DFT results

We ran PBE on Sn substituting for Al in IrAl₂ [P4/mmm] (1/16 substitution) and found that its density of states within about 0.4 eV of the Fermi energy is 0.337 states/eV per atom. When ordered Hf₀.₆Zr₀.₄N [R3̄m] is calculated with r²SCAN+rVV10, the density of states within about 0.4 eV of the Fermi energy is 0.287 states/eV per atom. When Hf4N3 [R3m] is calculated with PBE (remark: doubtful), the density of states within about 0.4 eV of the Fermi energy is 0.423 states/eV per atom. We ran PBEsol on a neutral Nb-on-C antisite (site 4 of 4) in VTa2NbC4 [Pmm2] (32-atom cell) and found that its density of states within about 0.4 eV of the Fermi energy is 0.391 states/eV per atom. When a neutral Cd-on-Li antisite (next to 8 Li) in Li3Cd [Fm-3m] (32-atom cell) is calculated with PBEsol, the density of states within about 0.4 eV of the Fermi energy is 0.405 states/eV per atom. We ran PBE on a neutral Tl-on-Pt antisite in PtTl2 [I4/mcm] (24-atom cell) and found that its density of states within about 0.4 eV of the Fermi energy is 0.474 states/eV per atom. We ran PBE on a sheet of HfTaSe₄ (in-plane strain ε_xx = ε_yy = -3%) and found that its density of states within about 0.4 eV of the Fermi energy is 0.366 states/eV per atom. When Si substituting for Al in ordered Ti₂In₀.₅Al₀.₅C [P6̄m2] (1/4 substitution) is calculated with LDA, the density of states within about 0.4 eV of the Fermi energy is 0.355 states/eV per atom. When ThFePb [P-62m] is calculated with r2SCAN, the density of states within about 0.4 eV of the Fermi energy is 0.983 states/eV per atom, the electron spin polarization in an energy window around E_F is -46.07 % and the maximum spin magnetic moment on a single atom is 2.464 μ_B. When Sr2TiMoO6 [I4/m] is calculated with PBEsol, the density of states within about 0.4 eV of the Fermi energy is 0.309 states/eV per atom. We ran PBE on Ti substituting for Ta (site 3 of 3) in Ta₅NbC₆ [P2/m] (1/10 substitution) and found that its density of states within about 0.4 eV of the Fermi energy is 0.323 states/eV per atom. We ran PBEsol on a neutral W-on-Ge antisite in WGe2 [I4/mmm] (27-atom cell) and found that its density of states within about 0.4 eV of the Fermi energy is 0.344 states/eV per atom. When the neutral Ni self-interstitial in LaNiSi [I4₁md] (30 atoms per supercell) is calculated with r2SCAN, the density of states within about 0.4 eV of the Fermi energy is 0.612 states/eV per atom. When Ti₃Co₃Si₂Ge [P6̄] is calculated with PW91, the density of states within about 0.4 eV of the Fermi energy is 0.782 states/eV per atom and the maximum spin magnetic moment on a single atom is 0.000 μ_B. We ran vdW-DF-cx on Nb [Im-3m] and found that its density of states within about 0.4 eV of the Fermi energy is 1.353 states/eV per atom. When Cu substituting for Ir in Co₃Ir [P6₃/mmc] (1/6 substitution) is calculated with PBE, the density of states within about 0.4 eV of the Fermi energy is 1.266 states/eV per atom, the electron spin polarization in an energy window around E_F is -17.58 %, the total magnetic moment per cell is 30.22 μ_B and the maximum spin magnetic moment on a single atom is 1.604 μ_B.